Computed values

hexagonal HfTaAsP (#187); HSE06; calculated bandgap: 0.0 eV